Simulation summary

Within DFT (r2SCAN), SnHgNa2Cl6 (R3) is found to have an average electron effective mass of 0.80 mₑ.
Ag2TlCsBr3Cl (P1) was studied in SOGGA, where its average electron effective mass equals 1.98 mₑ.
In3P2As (C222) was studied in DFT (r2SCAN), where its average electron effective mass equals 0.05 mₑ.
TiAg2Fr2Te4 (C222) was studied in DFT (PBEsol), where its average electron effective mass equals 0.78 mₑ.
Within DFT (LDA), TlLiRb2I4 (P2/m) is found to have an average electron effective mass of 0.45 mₑ.
Ca3PBr3 (Pm-3m) was studied in DFT (PBEsol), where its average electron effective mass equals 0.39 mₑ.
Sn2SrBa3Te6 (Cm) was studied in DFT (r2SCAN), where its average electron effective mass equals 0.30 mₑ.
Within DFT (LDA), CdNaKSe2 (I-4m2) is found to have an average electron effective mass of 0.14 mₑ.
AlIn4CuSe8 (P-42m) was studied in TASK, where its average electron effective mass equals 0.21 mₑ.
Within EV93, PtSiS3 (C2/m) is found to have an average electron effective mass of 0.67 mₑ.
Sn3HfS6Se2 (C2/m) was studied in DFT (r2SCAN), where its average electron effective mass equals 0.42 mₑ.
NaGaSe2 (I-42d) was studied in DFT (PBEsol), where its average electron effective mass equals 0.20 mₑ.
CuNa4KO2Se (P4/mmm) was studied in N12, where its average electron effective mass equals 0.57 mₑ.
Within DFT (PBEsol), AuZn2AlTe4 (I-42m) is found to have an average electron effective mass of 0.06 mₑ.
Within DFT (PBEsol), Pb4Rb3CsI12 (Pm) is found to have an average electron effective mass of 0.47 mₑ.
Within SG4, Al2Ga2P3Sb (C2) (remark: doubtful) is found to have an average electron effective mass of 0.27 mₑ.
Within DFT (LDA), HgPbSTe (Pmm2) is found to have an average electron effective mass of 0.31 mₑ.
Within DFT (r2SCAN), Cu2InAlO4 (P2/m) is found to have an average electron effective mass of 0.57 mₑ.
IrSF (P3m1) was studied in DFT (LDA), where its average electron effective mass equals 1.43 mₑ.
SnGe3Si8 (P3m1) was studied in HISS+SOC, where its average electron effective mass equals 0.27 mₑ.
AlGa3Zn2O8 (R-3m) was studied in DFT (LDA), where its average electron effective mass equals 0.27 mₑ.
Within DFT (LDA), AlAgSiSe4 (I-4) is found to have an average electron effective mass of 0.24 mₑ.
TlRbI2 (R3m) was studied in DFT (r2SCAN), where its average electron effective mass equals 0.39 mₑ.
Within DFT (r2SCAN), Ca4PbTe5 (I4/mmm) is found to have an average electron effective mass of 0.18 mₑ.